Within HISS, near-interfacial H_i defect in an a-Al<sub>2</sub>O<sub>3</sub>/a-SiO<sub>2</sub> stack (amorphous Al<sub>2</sub>O<sub>3</sub> layer, 4.9 Å away from interface 2, bonded to 1 oxygen when the charge is +1 and to 2 aluminum when it is -1) (remark: one site in one model; a metastable level in HSE06; the H stays a proton, with its electrons on the stack's own atoms; the same calculation in HSE06 missed its lab check) is found to have a (+1/0) charge transition level above the a-Al<sub>2</sub>O<sub>3</sub> VBM of 6.17 eV.